orthorhombic perovskite BaTiO3, +3% shear deformation between [010] and [100] by DFT-PBEsol → electron band mass 0.71 mₑ [experiment: BaTiO3 (P4mm): electron mass = 6.5 m_e (n-type)]
C5FeO5 [C2/c], under 6 GPa pressure by r2SCAN+rVV10 → electron band mass 3.56 mₑ
rock-salt ZnO [Fm-3m], -1.5% uniaxial strain along [111], other dimensions held by TASK → electron band mass 0.25 mₑ [experiment: unstrained ZnO (hexagonal (C6v), P63mc): electron mass = 0.28 m_e (single crystal)]
La2SiO5 [C2/c], +1.5% biaxial strain in the (001) plane by HSE12s → electron band mass 0.67 mₑ
davemaoite (CaSiO3) [Pm-3m], (001)-plane biaxial strain: -2.25% by DFT-PBEsol → electron band mass 0.41 mₑ
C6Al2Cl10N2S4 [P-1], under 2 GPa pressure by rVV10 (remark: doubtful) → electron band mass 1.68 mₑ
C6H8N10O10 [P-1], (001)-plane biaxial strain: +0.5% by rVV10 (remark: doubtful: the cell may not be fully relaxed) → electron band mass 3.91 mₑ
Sr2OTe [P4/nmm], under 6 GPa pressure by DFT-r2SCAN → electron band mass 0.33 mₑ
C6Br6 [P21/c], (100)-plane biaxial strain: +0.75% by N12 → electron band mass 0.66 mₑ
Ag2ScTlS4 [I-4] by DFT-r2SCAN → electron band mass 0.37 mₑ
CaF2 [P42/mnm] by MS-B86bl → electron band mass 0.62 mₑ
C2N2Se3 [Pnma], under 3 GPa pressure by r2SCAN+D3(BJ) → electron band mass 0.61 mₑ
Rb2Pt4SeS5 [Cm] by DFT-PBEsol → electron band mass 0.45 mₑ
SrInGaO4 [Imma], keeping the BaInGaO4 lattice by DFT-PBEsol → electron band mass 0.26 mₑ
NaBiSn2O6 [C2/m] by DFT-PBEsol → electron band mass 0.62 mₑ
KSnSb [P63mc] by DFT-PBEsol (remark: doubtful: the gap is so narrow that the bands may be inverted) → electron band mass 0.10 mₑ